cubic W in Im-3m, free-standing (111) slab, 0.73 nm thick,, number of atomic layers: 8, T: 300 K, transport axis: [10-1]
functional: PBEsol + non-self-consistent spin-orbit coupling on rescaled r²SCAN geometries
remark: not checked against measurements; functionals differ widely on its moments
width-normalized ballistic conductance at ΔE_F = -0.2 eV: 4.17 G₀/nm
width-normalized ballistic conductance at ΔE_F = -0.1 eV: 4.18 G₀/nm
width-normalized ballistic conductance at ΔE_F = +0.1 eV: 5.48 G₀/nm
width-normalized ballistic conductance at ΔE_F = +0.2 eV: 4.18 G₀/nm

a Ge dangling bond (backed by three Ge) near the interface of GeO2 on Ge(001), 1.5 Å into the Ge from interface 2, total charge 0, reaction: Ge• + H2 → Ge-H + H
functional: r²SCAN + transition-state theory with a kT/h prefactor
remark: one path at one site in one model; the released atom ends up bonded, not free; not checked against measurements
log10 of the ZPE-corrected forward rate constant in s⁻¹ at 125 °C: -2.1
log10 of the ZPE-corrected forward rate constant in s⁻¹ at 400 °C: 4.3

tantalum at the coincidence-lattice interface of copper (111) with the nitrogen-terminated (0001) face of WC-type TaN, 0.66 nm² of interface per solute atom, surface cell ratio 4:3, relative rotation 30°, residual TaN strain -0.6% / -0.6%
functional: RPBE
remark: the same calculation in r2SCAN missed its lab check; an idealized interface, with no sites tried inside the TaN; the two sides sheared, so it depends on the coverage; the fracture surfaces are metastable
effect of solute on work of separation, per solute atom, Rice-Wang (positive = cohesion-enhancing, negative = embrittling), Cu-side fracture surface carrying the solute: 3.01 eV

ZnInGaO4 in R3m, B on In's site, ordered model, neutral, B relaxed off the site, like an interstitial beside a vacancy, 1e20 defects/cm³
functional: HSE06 (partly with r²SCAN force constants) + T-matrix and Boltzmann transport
remark: the same calculation in r2SCAN missed its lab check; the real, disordered material conducts heat much less well
lattice thermal conductivity perpendicular to the c axis at room temperature: 17.7 W/(m·K)
lattice contribution to the thermal conductivity in the c direction at room temperature: 14.5 W/(m·K)

amorphous InGaZnO_x (In/Ga/Zn molar ratio 3/1/2), O atom (neighbours Ga at 1.87 Å (which has 4 O), Zn at 2.19 Å (4 O), In at 2.31 Å (5 O), In at 2.35 Å (5 O); 2.79 Å from the defect) at an O vacancy (charge +2; the missing O was bonded to 3 In and 1 Zn; nearest metals In at 2.4 Å, In at 2.4 Å, In at 2.4 Å, Zn at 2.9 Å and In at 3.2 Å)
functional: r²SCAN ΔSCF
remark: not checked against measurements; a learned potential made the glass; without the cell's charged background, about 0.2 eV higher per unit of positive charge
O 1s core-level shift (CLS) from the mean O binding energy in the pristine film: 0.27 eV

bare Mo(110), Cl atom (in Cl2Mo; bonded to Mo, and to 2 Mo of the surface) of the adsorbed product of the step MoCl3* → MoCl2* + Cl* (earlier: MoCl5 dissociates at its bond to Cl, then the fragment gives Cl to the face), coverage 0.89 per nm²
functional: r²SCAN on r²SCAN+rVV10 geometries
remark: the product may have lower forms
ground-state partial charge on Cl from Bader analysis: -0.66 e
Bader charge on Cl in the core-hole state, including the charge of the hole: -0.12 e
ΔN_Bader of the adsorbate (core-hole state minus ground state, overestimates charge transfer): 0.67

gas-phase reaction [GaCl2I]2 → 2 GaCl2I
functional: a collision-limit estimate on CCSD(T)//PBE0-D3(BJ)
remark: not checked against measurements
log10 of the upper limit to the high-pressure-limit rate constant (s⁻¹) at 200 °C: 9.0
log10 of the upper limit to the high-pressure-limit rate constant (s⁻¹) at 300 °C: 10.8
log10 of the upper limit to the high-pressure-limit rate constant (s⁻¹) at 400 °C: 12.1

a-Si3N4 surface at coverages of 4.3 nm⁻² for NH2 and 4.3 nm⁻² for NH, surface N atom (bonded to 2 H and Si, and to Hf of the adsorbate; donating 2 H bonds to N; 0.8 Å below the adsorbate-free surface's top heavy atom) beside intact adsorbed Hf(NMe2)4, 0.86 nm⁻² coverage
functional: PBEsol ΔSCF on r²SCAN+rVV10 geometries
remark: its lab check passed, but had no case like this; one small patch, and a learned potential made the glass; the surface is metastable, as it has a lower form; a bond of the surface opens
binding energy E_b of the nitrogen 1s level with respect to the vacuum level of the surface without adsorbates (calibrated to one measured line): 402.56 eV
ΔE_B(N 1s) relative to the substrate line: 1.39 eV

InClI⁺ + Cl dissociation pathway of isolated InCl2I⁺
functional: ωB97M-V//ωB97X-D3(BJ)
remark: not checked against measurements
ΔE_diss(0 K): 1.71 eV

gaseous In(dmae), name: (2-dimethylaminoethoxo)indium
functional: ωB97M-V//ωB97X-D3(BJ)
contribution of indium 5s atomic orbitals to the molecular orbital that loses an electron on vertical ionization: 39 %
contribution of oxygen 2p atomic orbitals to the molecular orbital that loses an electron on vertical ionization: 25 %
contribution of indium 5p atomic orbitals to the molecular orbital that loses an electron on vertical ionization: 16 %
contribution of nitrogen 2p atomic orbitals to the molecular orbital that loses an electron on vertical ionization: 6 %
contribution of carbon 2p atomic orbitals to the molecular orbital that loses an electron on vertical ionization: 5 %
root-mean-square (RMS) radius of the orbital from which the electron is removed in vertical ionization: 2.1 Å

wurtzite AlN(0001) capacitor with N-terminated MoN(0001) electrodes under short-circuit boundary conditions, idealized single-domain stack with sharp interfaces, film of 8 cation planes, its in-plane lattice imposed on MoN (NiAs prototype)
functional: r²SCAN+rVV10
remark: not checked against measurements
minor principal strain imposed on the electrode to fit the film (positive in tension): -4.1 %
maximum in-plane principal strain applied to the electrode to match the film (positive for tension): -4.1 %

β′-AgZn in Pm-3m, averaged over orientations, single crystal with fully diffuse surfaces
functional: r²SCAN + a Boltzmann size-effect model
remark: not checked against measurements; its bulk resistivity comes from a calculation that missed its lab check
295 K resistivity of a 5 nm-thick film: 12.9 uOhm cm
295 K resistivity of a 10 nm-thick film: 9.27 uOhm cm
295 K resistivity of a 20 nm-thick film: 7.29 uOhm cm
295 K resistivity of a 50 nm-thick film: 6.08 uOhm cm

hydroxylated α-Al2O3(0001), with 15.3 bridging OH per nm², surface O atom (bonded to H and 2 Al, and to Hf of the adsorbate; donating 2 H bonds to O; level with the adsorbate-free surface's top heavy atom) beside the adsorbed product of the step O-H* + O-Hf(OH)3* → (O)2Hf(OH)2* + H2O (earlier: HfCl4 binds at O-H and loses Cl as HCl, then H2O replaces the grafted group's Cl with OH, releasing HCl (three times)), coverage 0.73 per nm²
functional: r²SCAN ΔSCF on r²SCAN+rVV10 geometries
remark: its lab check passed, but had no case like this; the product may have lower forms
binding energy E_b of the oxygen 1s level with respect to the vacuum level of the surface without adsorbates (calibrated to one measured line): 535.86 eV
ΔE_B(O 1s) relative to the substrate line: 1.62 eV
initial-state contribution to the substrate-referenced oxygen 1s binding-energy shift: 1.00 eV
final-state (screening) contribution to the O 1s binding energy shift from the substrate line: 0.62 eV

bare Cu(111) slab, HfI4 adsorbed on a full inhibitor layer of ethanol (bound by EtOH → C2H5O* + ½ H2; 4.7 per nm²), less one molecule per cell,, 1.48 nm² surface unit cell, gas-phase pressure of 10 Pa
functional: transition-state theory on optB88-vdW//r²SCAN+rVV10
remark: not checked against measurements; the inhibitors move aside, over an unknown barrier; with estimated vibrations
base-10 logarithm of the equilibrium fractional coverage of the intact adsorbate at 250 °C, without reactions: 0.0

P at the coincidence interface of Rh(111) with Ti-terminated TiN(111), one solute atom per 1.00 nm², matched at 16:13 surface cells, rotated by 13.9°, TiN strained by -0.4% and -0.4%
functional: r²SCAN
remark: not checked against measurements; an idealized interface, with no sites tried inside the TiN; the conductor would break within itself first
surface segregation energy E_seg^surf relative to substitution in bulk Rh, solute on the Rh fracture surface (negative if bound): -1.88 eV

alpha-quartz SiO2 in P3221, Ga on Si's site next to interstitial H, charge -1, spin 1/2, about C1 symmetry, nucleus: O with 2 Si at 1.61 to 1.62 Å, 3.27 Å from the atom with the most spin
functional: r²SCAN on HSE06 geometries
remark: this charge is never the stable one; in a test radical the isotropic part was over 25% off the all-electron value
¹⁷O Fermi contact term: -16.2 MHz
A_dip(¹⁷O) (A∥ = A_iso + 2A_dip): -1.74 MHz

cubic RhAl in Pm-3m, free-standing (110) slab, 0.63 nm thick,, 3 atomic layers thick, top surface covered by an ordered oxygen overlayer at 8 atoms nm⁻², T = 300 K, current ∥ [001]
functional: RPBE on rescaled r²SCAN geometries
remark: not checked against measurements
width-normalized ballistic conductance at ΔE_F = -0.2 eV: 6.16 G₀/nm
width-normalized ballistic conductance at ΔE_F = -0.1 eV: 5.63 G₀/nm
width-normalized ballistic conductance at ΔE_F = +0.1 eV: 5.59 G₀/nm
width-normalized ballistic conductance at ΔE_F = +0.2 eV: 5.78 G₀/nm

the aqueous cleavage of the Si-Si bond of Si(OSiH3)(SiH3)(OH)-SiH3 (a cluster model of silicon with oxygen) by HF, 3 further explicit waters, etchant at 1 mol/L, associative path
functional: ωB97M-V/SMD//B3LYP-D4
remark: this method missed its lab check; in ωB97M-V/SMD it lies below a neighboring minimum, so is no barrier from that side
ΔG‡(TS1) relative to separated reactants (Si–F formation + 2 H transfers, 25 °C): 46.8 kJ mol⁻¹

NHN* → N2* + H* on Ni(111)
functional: harmonic transition-state theory on optB88-vdW//rev-vdW-DF2
remark: the same calculation in rev-vdW-DF2 missed its lab check on barriers
log10 of the rate constant of the forward reaction in s⁻¹ at 200 °C: 6.8
log10 of the rate constant of the forward reaction in s⁻¹ at 300 °C: 7.9
log10 of the rate constant of the forward reaction in s⁻¹ at 400 °C: 8.7
base-10 logarithm of the per-site reverse rate constant in s⁻¹ at 300 °C and unit coverages: -3.2

Zr5CuSn3 in P63/mcm, r2SCAN structure
functional: r²SCAN
resistivity–mean free path product for transport along a, constant-λ approximation: 35.6 ×10⁻¹⁶ Ω m²
resistivity–mean free path product for transport along c, constant-λ approximation: 11.0 ×10⁻¹⁶ Ω m²
ρλ (constant λ, from direction-averaged σ): 20.4 ×10⁻¹⁶ Ω m²

the C54 TiSi2(001) / about 10 Å of melt-quenched TiN / C54 TiSi2(001) junction, the lowest in energy of 3 small samples, listed from the bottom up, close-packed rows parallel, with a the shortest axis and c the longest
functional: r²SCAN
remark: this method missed its lab check; a learned potential made the glass
rigid work of separation at the weakest rigid cut: 3.38 J/m²
rigid work of separation (between the lower TiSi2 and the TiN): 3.38 J/m²
rigid work of separation (between the TiN and the upper TiSi2): 5.22 J/m²

gas-phase reaction Pt(CH3)3Cp → Pt(CH3)Cp + C2H6
functional: CCSD(T)//PBE0-D3(BJ)
remark: the same calculation in ωB97M-V missed its lab check on main-group barriers
enthalpy of activation at 298 K for a single step: 195.8 kJ mol⁻¹

Co native oxide surface model: wurtzite CoO(0001), 5.7 OH/nm², all bridging, MoCl5 adsorbed on a full inhibitor layer of butanethiol (bound by BuSH + OH* → C4H9S* + H2O; 5.7 per nm²), less one molecule per cell,, surface cell area 1.40 nm²
functional: r²SCAN+rVV10
remark: it binds more strongly between the inhibitors; its electronic state is in doubt; the adsorbed precursor has a lower state, perhaps behind a barrier; the adsorbed precursor is ionized, so this holds only at about one per cell
d(Cl_mol···H_inh), shortest: 2.63 Å
height of the precursor Mo atom above the topmost heavy atom of the undisturbed layer: 0.7 Å
sum of the Bader net atomic charges over the adsorbed molecule: -0.57 e

orthorhombic RhSi in Pnma, suspended 0.43 nm diameter [100]-oriented nanowire, 6-atom Rh3Si3 repeat unit
functional: PBEsol on rescaled r²SCAN geometries
remark: this method missed its lab check on elements' work functions; partly reconstructed from the ideal cut
work function Φ: 3.95 eV

gas-phase reaction SiMe3(iPr) → SiHMe3 + propene
functional: ωB97M(2)//PBE0-D3(BJ)
remark: not checked against measurements
ΔH‡ (298 K), one step: 381.3 kJ mol⁻¹

polar orthorhombic (Pca21) ZrO2 with Lu on 3.12% of the cation sites and Ta on 3.12% of the cation sites, cell relaxed to zero stress, single Zr30LuTaO64 SQS, all units switched together via the tetragonal structure
functional: HSE06 on r²SCAN+rVV10 geometries
calculated energy band gap (at the transition state): 5.49 eV

monoclinic ZrO2 in P21/c, interstitial F next to interstitial H, in its lowest form at each charge
functional: HSE06
remark: the pair may not be bound; not checked against measurements
relaxation volume at charge -2, Fermi level at the top of the valence band: 3.9 Å^3
relaxation volume (charge state -2, electron reservoir at the CBM): 5.1 Å^3
formation energy shift per percent of tensile biaxial (001) strain, q = -2, at E_F = E_V: -125 meV/%
formation energy strain slope, uniaxial tension ∥ [100], q = -2, E_F − E_VBM = 0: -65 meV/%

gaseous HfF3(NH2), name: amidotrifluorohafnium
functional: ωB97M-V//ωB97X-D3(BJ)
Hf 5d character of the excess-electron orbital in the relaxed anion: 40 %
Hf 6s character of the excess-electron orbital in the relaxed anion: 40 %
excess-electron orbital weight outside the occupied free-atom shells (relaxed anion): 13 %
rms radius of the anion orbital holding the extra electron after geometry relaxation: 1.9 Å

clean NiSi(010) (Pnma setting, b the shortest axis), C atom (bonded to N and 2 C) of intact adsorbed aniline, 0.89 nm⁻² coverage
functional: RPBE ΔSCF on r²SCAN+rVV10 geometries
remark: its lab check passed, but had no case like this; the thin slab distorts; the surface is metastable, as it has a lower form
binding energy of the C 1s photoemission line (zero at the Fermi level, calibrated using one measured line): 285.52 eV

amorphous InGaZnO_x (In/Ga/Zn molar ratio 4/1/1), O atom (bonded to 1 In, 1 Ga and 2 Zn at 1.92 to 2.18 Å), defect-free, melt-quenched sample 3
functional: HSE06 on r²SCAN geometries
remark: such values missed their lab check; a learned potential made the glass
C_Q (e²qQ/h) of ¹⁷O: -1.90 MHz

Ga-doped wurtzite Al0.83Sc0.17N with Ga on 50% of cation sites, cell and ions relaxed to zero stress, single Ga24Al16Sc8N48 SQS cell
functional: r²SCAN+rVV10
remark: this method missed its lab check
piezoelectric coupling coefficient k_t^2: 6.2 %

oxidative addition reaction Ru(CH2CHCHCH2)(CO)2 + NH3 → RuH(CH2CHCHCH2)(NH2)(CO)2 in the gas phase
functional: ωB97M-V//ωB97X-D3(BJ)
Eckart tunneling coefficient of the highest-lying transition state at 100 °C: 1.9
Eckart tunneling coefficient of the highest-lying transition state at 200 °C: 1.5
Eckart tunneling coefficient of the highest-lying transition state at 300 °C: 1.3
Eckart tunneling coefficient of the highest-lying transition state at 400 °C: 1.2